When neutral antisite cadmium on the zinc sublattice (Cd_{Zn}) (next to 1 S and 3 Se) in Cd2ZnSSe2 (space group P3m1, #156) (36-atom supercell, referenced to the pure elements) is calculated with r²SCAN, the formation energy is 0.11 eV.
We ran GGA-PBEsol on FeMn5Pt4 (space group Amm2, #38) (remark: doubtful) and found that its formation energy is -0.06 eV per atom.
We ran GGA-PBEsol on a two-dimensional (2D) nanosheet of Ag2MoBr6 and found that its work function is 5.78 eV.
When Si4CGe3 (space group P3m1, #156) is calculated with rev-vdW-DF2, the computed band gap is 0.00 eV.
When Li2CdSiTe2Se2 (space group C2, #5) is calculated with r²SCAN, the volume is 27.0 Å³ per atom.
We ran HSE on Zr6RuTe2 (space group P-62m, #189) and found that its elastic constant C33 is 193.9 GPa, its elastic constant C44 is 81.40 GPa, its Poisson's ratio (Hill average) is 0.269, its longitudinal speed of sound in a polycrystal is 5.269 km/s, its transverse speed of sound in a polycrystal is 2.963 km/s and its elastic Debye temperature is 353.7 K.
When the (100) surface of Pb4GeSe5 (space group I4) (9.5 Å film) is calculated with LDA, the ionization potential is 4.96 eV.
When calcium on the yttrium site (Ca_{Y}) (18-fold site) in YPd3AuB (space group P6/mmm, #191) (1/6 substitution) is calculated with HSE, the density of states within about 0.4 eV of the Fermi level is 0.295 states/eV per atom.
When the (001) La5Pt2 surface (space group C2/c, #15) (7.2 Å thick film) is calculated with GGA-PBEsol, the density of states within about 0.2 eV of the Fermi level is 1.179 states/eV per atom.
When the (101) yttrium tetraboride surface (space group P4/mbm, #127) (6.9 Å thick film) is calculated with LDA (remark: doubtful: it includes the strain energy of another functional's geometry), the surface energy is 2.61 J/m².
We ran optB88-vdW on a two-dimensional (2D) nanosheet of NbWMoSe6 (space group Cm, #8) (1 ML) and found that its work function is 5.50 eV.
We ran HISS on HoPO4 (space group I41/amd) and found that its largest spin moment on one atom is 3.962 μB.
We ran r²SCAN on the (001) MgPd2Ag6 surface (space group C2/m, #12) (12.0 Å thick film) (remark: doubtful) and found that its work function is 4.43 eV.
We ran r²SCAN on the (11-20) SrCuBi surface (space group P6_3/mmc, #194) (9.2 Å thick film) and found that its mean distance to the nearest neighbour is 2.808 Å, its distance between the film's outermost nuclei is 7.276 Å and its shortest distance between two atoms is 2.564 Å.
We ran LDA on Cu2HgSiS4 (space group I-42m, #121) and found that its volume is 18.3 Å³ per atom.
We ran r²SCAN on a neutral Te vacancy (8-fold site) in K6MnTe4 (space group P63mc) (44-atom cell) and found that its largest shift of a host atom is 0.236 Å.
We ran GGA-PBEsol on the (110) ordered PbSe0.5Te0.5 surface (space group P2/m, #10) (7.7 Å thick film) and found that its electron affinity is 4.16 eV.
We ran r²SCAN on a neutral Pt-on-Ag antisite in Zr4PtAg (space group P4/mmm) (24-atom cell) and found that its mean outward shift of the defect site's first shell of neighbours is -0.035 Å and its largest shift of a host atom is 0.055 Å.
We ran HISS on the (10-11) Au2Sn3 surface (space group R-3c, #167) (11.7 Å thick film) and found that its density of states within about 0.2 eV of the Fermi level is 0.386 states/eV per atom.
When La6PSb5 (space group C2/m, #12) is calculated with MACE-MPA-0 (machine-learned potential), the formation energy is -1.31 eV per atom.
When a two-dimensional (2D) nanosheet of InSiTe3 (space group C2/m, #12) (1 ML) is calculated with HSE06+D3, the computed smallest direct gap is 1.537 eV.
We ran HSE on the (100) Sc5Al3 surface (space group I4/mmm, #139) (8.7 Å thick film) and found that its computed band gap is 0.00 eV.
We ran LDA on the (11-20) ordered ScSe0.5S0.5 surface (space group P6_3/mmc, #194) (5.5 Å thick film) and found that its work function is 3.34 eV.
We ran GGA-PBEsol on molybdenum on the iron site (Mo_{Fe}) in LiLa2FeO6 (space group R-3, #148) (1/4 substitution) (remark: not the ground state) and found that its net spin moment of the cell is 8 μB and its largest spin moment on one atom is 2.041 μB.
When fluorine on the oxygen site (F_{O}) in Ba2ZrRuO6 (space group I4/mmm, #139) (1/18 substitution) is calculated with r²SCAN, the lattice constant a is 5.823 Å, the lattice constant c is 8.186 Å, the mean distance from the doped site to its 2 nearest neighbours is 2.164 Å and the change in volume per atom is 0.874 %.
When Y4Ge2N (space group I4/mmm, #139) is calculated with TM, the density of states within about 0.4 eV of the Fermi level is 0.619 states/eV per atom.
When the neutral magnesium vacancy (V_{Mg}) in MgTiCu4 (space group F-43m, #216) (24 atoms/cell) is calculated with HSE, the density of states within about 0.4 eV of the Fermi level is 0.470 states/eV per atom.
When the (001) cobalt diselenide surface (space group Fd-3m, #227) (11.9 Å thick film) is calculated with HSE, the work function is 5.68 eV.
We ran HSE06+D3 on a two-dimensional (2D) nanosheet of Hf3Pt2Se10 (space group C2/m, #12) (number of layers: 2) and found that its mean distance to the nearest neighbour is 2.574 Å, its height between the outermost atoms is 9.744 Å and its mean spacing of the layers is 6.318 Å.
When zinc on the copper site (Zn_{Cu}) in CaY2Cu (space group P4/mmm, #123) (1/8 substitution) is calculated with PET-MAD-S 1.6 (machine-learned potential), the substitution energy is -0.32 eV.
We ran GGA-PBEsol on the (110) Co3CuAl2 surface (space group P4mm, #99) (5.9 Å thick film) and found that its density of states within about 0.2 eV of the Fermi level is 1.057 states/eV per atom, its spin polarisation near the Fermi level is -56.31 % and its largest spin moment on one atom is 1.430 μB.
We ran GGA-PBEsol on PrRuGe (space group P4/nmm, #129) and found that its lattice constant a is 4.233 Å, its lattice constant c is 6.727 Å, its density is 8.668 g/cm³, its mean distance to the nearest neighbour is 2.666 Å and its shortest distance between two atoms is 2.505 Å.